Calculations on vanadium at the silicon position in zinc-blende SiC (3C polytype, charge -1, spin 1, about Td symmetry, nucleus: V with 4 C at 2.02 Å, part of the defect and with the most spin) with DD-PBE0 on HSE06 geometries (remark: not checked against measurements) yield a quadrupole coupling eQVzz/h of ⁵¹V of 0.00 MHz.
Calculations on a shorted capacitor of polar (Pca21) Hf0.5Zr0.5O2 (111) between Rh(111) electrodes (6 cation planes thick, ordered alloy, fcc Rh strained to fit the film, abrupt single-domain model, polarization counted from cubic fluorite, polarized from bottom to top, with one O vacancy just above cation plane 1 from the bottom (by its place in the cubic fluorite), on a site that is threefold in the bulk, one per 45 Å², neutral cell) with r2SCAN+rVV10 (remark: not checked against measurements; the vacancy moved to another sort of site, and these values are for that one) yield a distance from the emptied site to the nearest Zr (after relaxation) of 2.08 Å, a distance from the emptied site to the nearest Rh (after relaxation) of 1.71 Å, a distance from the emptied site to the nearest O (after relaxation) of 2.16 Å and a distance from the emptied site to the nearest Hf (after relaxation) of 2.07 Å.
With DFT (r2SCAN), we obtain for a Ga vacancy near the HfO₂/GaN(0001) interface (3.5 Å into GaN off interface 1, the Ga polar face (0001) of GaN abutting HfO₂, 4 N bonds, Fermi level at the valence-band edge of GaN, Ga referenced to α-Ga) (remark: one site in one model; a broken-symmetry spin state; not checked against measurements) a formation energy (charge 0) of 7.22 eV.
With transition-state theory on RPBE with r2SCAN+rVV10's prefactor, we obtain for Ga/Ag(111) (single adatom) (remark: the same calculation in r2SCAN+rVV10 missed its lab check on barriers; only a scale, as the barrier is under 3 kT) a rate per path of hopping in the easiest direction (25 °C) of 4.2e+11 s⁻¹, a rate per path of hopping in the easiest direction (100 °C) of 5.3e+11 s⁻¹, a rate per path of hopping in the easiest direction (250 °C) of 6.8e+11 s⁻¹ and a rate per path of hopping in the easiest direction (400 °C) of 7.9e+11 s⁻¹.
With hybrid DFT (HSE06), we obtain for a defect pair of a vacant zinc site and nitrogen at the oxygen position (VZn–NO) in B4 ZnO (spin state with total moment 1 μB for defect charge 0 and 2 μB for defect charge -1, metastable form of the defect at charge 0) (remark: one charge is never the lowest (negative U); may be a broken-symmetry spin state; the carrier's state changes on the way, so the curve is extrapolated; from an extrapolated curve; such barriers missed their lab check, and real ones can be far lower) a classical capture barrier from the configuration-coordinate curves (electron capture at charge 0) of 0.22 eV.
Calculations on the reaction NbCp2* → Nb(Cp)* + (Cp)* on Si-terminated NbSi2(10-12) with harmonic transition-state theory on r2SCAN+rVV10//rev-vdW-DF2 (remark: the same calculation in rev-vdW-DF2 missed its lab check on barriers; an adsorbate's ring lies on the surface, and has nearly left its metal) yield a log10 of the forward rate constant in s⁻¹ (200 °C) of 10.6, a log10 of the forward rate constant in s⁻¹ (300 °C) of 11.1 and a log10 of the forward rate constant in s⁻¹ (400 °C) of 11.4.
With hybrid DFT (HSE06), we obtain for a defect pair of a substitutional phosphorus impurity and a substitutional bismuth impurity (PGe–BiGe) in diamond-cubic Ge (total spin moment of 1 μB in the +1 charge state and 0 μB in the 0 charge state) (remark: one charge is never the lowest (negative U); it has rearranged away from the named sites; from an extrapolated curve; such values missed their lab check) a relaxation energy (charge +1, from the geometry of charge 0) of 0.65 eV and a relaxation energy (charge 0, from the geometry of charge +1) of 0.44 eV.
Calculations on an O atom (bonded to 1 Ga and 3 Zn; 3.09 Å from the defect) at an O vacancy (charge 0; the missing O was bonded to 4 Zn; nearest metals Zn at 1.6 Å, Zn at 1.9 Å, Zn at 1.9 Å, Zn at 3.0 Å and In at 3.6 Å) in In-Ga-Zn oxide (amorphous, 1:1:4 metal atomic ratio) with LAK on r2SCAN geometries (remark: such values missed their lab check; a learned potential made the glass) yield a quadrupole coupling C_Q of ¹⁷O of 1.11 MHz.